Relaxed structures from a DFT study of the reaction Ga(CH3)3(g) → Ga(CH3)2* + CH3* (dissociative adsorption; Ga(CH3)2 goes to the Bi atom and CH3 to the Ga atom) at two bonded surface atoms (bare Ga and bare Bi) on clean GaAs(110)

They can include metastable forms and reference structures, such as a clean host or a free molecule. Learned potentials proposed many of the starting structures, and made any amorphous part.

A slab (As29BiGa30H12), relaxed in r2SCAN+rVV10 with the first 24 atoms held:
72
Lattice="11.9806 0 0 0 11.2954 0 0 0 27.5" pbc="T T F"
H 0 0.529 6.033
H 3.994 0.529 6.033
H 7.987 0.529 6.033
H 1.997 3.73 6
H 5.99 3.73 6
H 9.984 3.73 6
H 0 6.176 6.033
H 3.994 6.176 6.033
H 7.987 6.176 6.033
H 1.997 9.378 6
H 5.99 9.378 6
H 9.984 9.378 6
As 0 1.412 7.282
As 3.994 1.412 7.282
As 7.987 1.412 7.282
Ga 1.997 2.824 7.282
Ga 5.99 2.824 7.282
Ga 9.984 2.824 7.282
As 0 7.06 7.282
As 3.994 7.06 7.282
As 7.987 7.06 7.282
Ga 1.997 8.472 7.282
Ga 5.99 8.472 7.282
Ga 9.984 8.472 7.282
Ga 0 5.571 9.239
Ga 3.993 5.572 9.245
Ga 7.986 5.572 9.239
Ga 0.001 11.22 9.24
Ga 7.986 11.223 9.242
As 1.997 4.158 9.294
As 5.989 4.159 9.294
As 9.984 4.161 9.29
As 1.998 9.809 9.292
As 5.99 9.809 9.293
As 9.983 9.812 9.289
Ga 3.994 11.224 9.251
As 3.995 1.315 11.29
As 7.99 1.315 11.268
As 11.977 1.316 11.264
Ga 1.995 2.733 11.264
Ga 5.993 2.734 11.263
Ga 9.984 2.74 11.256
As 3.992 6.958 11.274
As 7.989 6.966 11.258
As 11.976 6.966 11.258
Ga 1.994 8.384 11.259
Ga 5.99 8.381 11.256
Ga 9.982 8.388 11.253
As 9.984 4.181 13.245
As 5.995 9.816 13.249
As 9.985 9.818 13.249
As 1.986 4.173 13.252
As 5.999 4.176 13.25
Ga -0.001 5.604 13.322
Ga 3.992 5.587 13.344
Ga 7.988 5.601 13.322
As 1.993 9.817 13.251
Ga -0.001 11.245 13.33
Ga 7.992 11.243 13.332
Ga 3.996 11.231 13.355
Ga 9.982 2.344 14.795
Ga 1.99 7.988 14.821
Ga 5.987 7.985 14.816
Ga 9.982 7.991 14.82
Ga 1.896 2.412 14.893
Ga 6.078 2.411 14.889
As 11.931 1.146 15.49
As 8.03 1.153 15.486
As 3.99 6.805 15.495
As 7.986 6.797 15.481
As 11.976 6.797 15.486
Bi 3.99 1.082 15.87

A slab (As29BiC3Ga31H21), relaxed in r2SCAN+rVV10 with the first 24 atoms held:
85
Lattice="11.9806 0 0 0 11.2954 0 0 0 27.5" pbc="T T F"
H 0 0.529 6.033
H 3.994 0.529 6.033
H 7.987 0.529 6.033
H 1.997 3.73 6
H 5.99 3.73 6
H 9.984 3.73 6
H 0 6.176 6.033
H 3.994 6.176 6.033
H 7.987 6.176 6.033
H 1.997 9.378 6
H 5.99 9.378 6
H 9.984 9.378 6
As 0 1.412 7.282
As 3.994 1.412 7.282
As 7.987 1.412 7.282
Ga 1.997 2.824 7.282
Ga 5.99 2.824 7.282
Ga 9.984 2.824 7.282
As 0 7.06 7.282
As 3.994 7.06 7.282
As 7.987 7.06 7.282
Ga 1.997 8.472 7.282
Ga 5.99 8.472 7.282
Ga 9.984 8.472 7.282
Ga 0.002 5.566 9.233
Ga 4.001 5.568 9.24
Ga 7.976 5.567 9.24
Ga 0.003 11.221 9.241
Ga 7.983 11.218 9.231
As 5.988 4.146 9.314
As 2.001 4.16 9.29
As 9.981 4.165 9.288
As 2.001 9.809 9.292
As 5.988 9.808 9.292
As 9.984 9.812 9.287
Ga 3.995 11.23 9.254
As 7.982 1.342 11.233
Ga 5.986 8.367 11.245
Ga 9.985 8.371 11.237
As 0.004 1.329 11.259
As 3.995 1.324 11.286
Ga 2.003 2.746 11.265
Ga 9.989 2.748 11.259
Ga 5.979 2.759 11.327
As 3.993 6.947 11.271
As 0 6.957 11.251
As 7.988 6.953 11.267
Ga 1.998 8.375 11.251
As 2.004 9.821 13.229
As 5.961 9.818 13.224
As 9.995 9.826 13.213
Ga 7.969 11.198 13.21
As 2.002 4.187 13.251
As 9.971 4.184 13.259
Ga 0.003 5.594 13.314
Ga 4.034 5.577 13.343
Ga 7.94 5.59 13.34
Ga 0.013 11.243 13.305
As 5.996 4.112 13.357
Ga 3.982 11.277 13.364
Ga 10.099 2.338 14.793
Ga 1.997 8.002 14.801
Ga 5.985 8.004 14.809
Ga 10.003 8.005 14.782
Ga 1.965 2.429 14.893
As 7.977 1.298 15.242
As 0.027 1.135 15.482
Ga 5.995 2.845 15.487
As 0.003 6.807 15.468
As 3.989 6.822 15.486
As 8.004 6.853 15.477
Bi 4.001 1.063 15.861
H 10.651 9.94 16.607
H 5.725 9.898 16.705
Ga 8.186 10.714 16.764
C 6.398 3.912 17.098
H 7.403 4.334 17.059
H 5.682 4.728 17.204
C 9.924 10.092 17.407
C 6.518 9.953 17.455
H 6.698 8.961 17.874
H 6.317 3.258 17.969
H 9.805 9.17 17.98
H 10.359 10.861 18.052
H 6.132 10.601 18.249

A slab (As29BiC3Ga31H21), relaxed in r2SCAN+rVV10 with the first 24 atoms held:
85
Lattice="11.9806 0 0 0 11.2954 0 0 0 27.5" pbc="T T F"
H 0 0.529 6.033
H 3.994 0.529 6.033
H 7.987 0.529 6.033
H 1.997 3.73 6
H 5.99 3.73 6
H 9.984 3.73 6
H 0 6.176 6.033
H 3.994 6.176 6.033
H 7.987 6.176 6.033
H 1.997 9.378 6
H 5.99 9.378 6
H 9.984 9.378 6
As 0 1.412 7.282
As 3.994 1.412 7.282
As 7.987 1.412 7.282
Ga 1.997 2.824 7.282
Ga 5.99 2.824 7.282
Ga 9.984 2.824 7.282
As 0 7.06 7.282
As 3.994 7.06 7.282
As 7.987 7.06 7.282
Ga 1.997 8.472 7.282
Ga 5.99 8.472 7.282
Ga 9.984 8.472 7.282
Ga 0.001 5.57 9.238
Ga 3.993 5.574 9.245
Ga 7.987 5.569 9.238
Ga 0 11.223 9.244
Ga 3.994 11.223 9.245
Ga 7.986 11.223 9.244
As 1.999 4.16 9.295
As 5.989 4.16 9.295
As 9.984 4.162 9.287
As 1.998 9.809 9.291
As 5.99 9.809 9.291
As 9.984 9.811 9.291
Ga 1.989 8.372 11.249
Ga 5.998 8.37 11.247
As 3.995 1.33 11.269
As 7.991 1.325 11.267
As 11.979 1.327 11.266
Ga 1.993 2.746 11.272
Ga 5.996 2.746 11.272
Ga 9.984 2.749 11.259
As 3.993 6.954 11.278
As 7.993 6.954 11.261
As 11.975 6.956 11.262
Ga 9.983 8.386 11.255
As 1.98 9.823 13.224
As 6.012 9.819 13.222
As 9.986 9.83 13.24
As 1.992 4.169 13.275
As 5.992 4.166 13.275
As 9.983 4.182 13.256
Ga 0.002 5.6 13.335
Ga 7.983 5.599 13.336
Ga 3.999 11.202 13.282
Ga 7.995 11.258 13.332
Ga 11.974 11.26 13.331
Ga 3.994 5.593 13.36
Ga 9.977 2.348 14.812
Ga 1.989 8.01 14.805
Ga 6.006 8.009 14.806
Ga 9.989 8.005 14.808
Ga 1.907 2.399 14.921
Ga 6.066 2.403 14.932
As 8.029 1.142 15.5
As 11.926 1.144 15.499
As 0.001 6.816 15.487
As 7.997 6.819 15.486
As 3.996 6.855 15.487
Bi 3.983 0.966 15.81
H 5.806 4.597 16.483
H 2.353 4.492 16.558
C 5.832 4.185 17.496
H 6.686 3.51 17.598
C 2.379 4.093 17.577
H 1.58 3.358 17.71
Ga 4.139 3.34 18.056
H 6.032 5.045 18.145
H 2.142 4.943 18.227
H 5.108 1.314 19.322
C 4.229 1.949 19.442
H 3.339 1.319 19.453
H 4.306 2.43 20.423
